Calculated properties

monoclinic Ta$_{15}$SnGeC$_{14}$ (P2$_1$/m) | r²SCAN | ΔE$_f$ -0.6 eV/atom
monoclinic S$_4$O$_{11}$ (P2$_1$) | r²SCAN | ΔE$_f$ -1.1 eV/atom
monoclinic Cs$_2$Cd$_2$Te$_2$S (C2/m) | r²SCAN+rVV10 | ΔE$_f$ -1.0 eV/atom
orthorhombic LiBaPd (Pnma) | r²SCAN | ΔE$_f$ -0.4 eV/atom